DFT results

Compound  Space group  System  Method  Remark  Isotropic ³¹P hyperfine coupling constant [MHz]  Dipolar ³¹P hyperfine coupling T (A∥ = A_iso + 2T) [MHz]
zinc-blende InP  F-43m  vacancy of In next to a vacancy of P, charge -1, spin 1/2, about C3v symmetry, nucleus: P with 4 In at 2.56 Å, 6.33 Å from the atom with the most spin, mean of 3 alike  HSE06  this charge is never the stable one; the isotropic part lacks core polarization  17.4  2.25